DFT results

- monoclinic AsAuCuK4P in Cm, #8: AM05+U alloy formation enthalpy from the C2/m parent compounds K4AuCuAs2 and K4AuCuP2 0.262 meV/atom
- YScIr in P-62m, (10-10) surface, 12.2 Å film: r2SCAN+SOC electronic density of states near the Fermi level (within about 0.2 eV) 0.927 states/eV per atom
- cubic CrMo3 in Pm-3n, #223: r2SCAN lattice parameter along the a axis 4.907 Å
- GaAl3P3As in P3m1, (11-20) surface, 9.7 Å film: LDA E_vac − E_CBM 4.2 eV